Computed values

Formula	Case	Theory	Remark	Result
a-GaZnO (Ga:Zn = 1:2)	Zn atom (bonded to 5 O; to 4 O without the defect; 3.22 Å from the defect) at an O vacancy (charge 0; the missing O was bonded to 2 Ga and 1 Zn; nearest metals Zn at 1.5 Å, Ga at 1.9 Å, Ga at 2.4 Å, Ga at 2.9 Å and Zn at 3.2 Å)	HSE06 on r²SCAN geometries	such values missed their lab check; a learned potential made the glass; includes a lasting rearrangement of the glass	quadrupole coupling C_Q of ⁶⁷Zn -8.9 MHz
extra Co atom in amorphous SiO2 with one OH group per six Si	defect charge +2, E_F at mid-gap, mean over cells (lowest-energy site in each)	r2SCAN	not checked against measurements; the glass is a bond-switching model	solution energy (against bulk Co) 3.03 eV; solution energy (against a free Co atom) -1.59 eV